## the reaction Rh(cod)(Cp)* → Rh(cyclo[CH2CH2CHCHCH2CHCHCH])(Cp)* + H* on Rh(111) precovered with 3.8 NH per nm², 1.57 nm² cell, cod: 1,5-cyclooctadiene
harmonic transition-state theory on optB88-vdW//rev-vdW-DF2 results
remark: the same calculation in rev-vdW-DF2 missed its lab check on clean surfaces' barriers; any barrier to entering the layer is left out; may be too fast, as any rise to the separated fragments isn't counted
log10 of the reactive sticking coefficient at 300 °C, neglecting site blocking by the layer: -0.2

## the reaction Al(Cp)* → Al* + (Cp)* on Al-terminated θ-CuAl2(001) precovered with 10.9 Al per nm², 1.46 nm² cell
harmonic transition-state theory on RPBE//rev-vdW-DF2 results
log10 of the reactive uptake coefficient per gas-surface collision at T = 300 °C: -1.8

## surface reaction CO(ads) → C(ads) + O(ads) on Mo(110) with 10.7 preadsorbed O atoms per nm², periodic surface cell of 1.12 square nanometres
harmonic transition-state theory on rev-vdW-DF2 results
remark: this method missed its lab check on clean surfaces' barriers; the layer has a lower arrangement that the search missed; the layer rearranges into a higher form than its reference, and a lower one may exist; any barrier to entering the layer is left out
log10 of the reactive sticking coefficient at 300 °C, neglecting site blocking by the layer: 0.0

## reaction RuCp2* → Ru(cyclo[CCHCHCHCH])(Cp)* + H* on Ru(0001) precovered with 5.0 O per nm², periodic surface cell of 1.59 square nanometres
harmonic transition-state theory on optB88-vdW//rev-vdW-DF2 results
remark: the same calculation in rev-vdW-DF2 missed its lab check on clean surfaces' barriers; any barrier to entering the layer is left out; may be too fast, as any rise to the separated fragments isn't counted
log10 of the reactive sticking coefficient at 300 °C, neglecting site blocking by the layer: 0.0

## dissociation of adsorbed CH3OH into adsorbed CH2OH and H on F-precovered Ir(111) (13.6 F atoms per nm²), periodic surface cell of 1.03 square nanometres
harmonic transition-state theory on rev-vdW-DF2 results
remark: this method missed its lab check on clean surfaces' barriers; any barrier to entering the layer is left out
log10 of the reactive sticking coefficient at 300 °C, neglecting site blocking by the layer: 0.0

## reaction Mo(N(CH3)2)4* → Mo(CH3NCH2)(N(CH3)2)3* + H* on Si-terminated tetragonal MoSi2(112) precovered with 15.7 Si per nm², periodic surface cell of 1.65 square nanometres
harmonic transition-state theory on r²SCAN+rVV10//rev-vdW-DF2 results
remark: the same calculation in rev-vdW-DF2 missed its lab check on clean surfaces' barriers; the barrier may be too high, as the path starts above the reactants' lowest state; the layer rearranges into a lower form than its reference; the search may have missed a lower arrangement of the layer; the layer is metastable; may be too fast, as any rise to the separated fragments isn't counted
log10 of the reactive uptake coefficient per gas-surface collision at T = 300 °C: 0.0